Computed values

r²SCAN+rVV10 predicts that AlCuBi2S5 (Pnma, no. 62) has a volume of 21.8 Å^3/atom.
DFT-r2SCAN gives MoLaN3 (Pna2_1, no. 33) an ε∞ (r2SCAN) of 8.56.
AMSET (on r²SCAN's bands) predicts that Mg2HgCdTe4 (R3m) has an electron mobility μn in the solar cell of 432.3 cm² V⁻¹ s⁻¹ and a μp in the cell of 106.0 cm² V⁻¹ s⁻¹.
r²SCAN+rVV10 predicts that Sc2(SeO3)3 (P63/m) has a heat of formation of -1.97 eV atom⁻¹. In experiments on Sc2(SeO3)3 (amorphous), the formation enthalpy is -660.91 kcal/mol (298 K, solution calorimetry).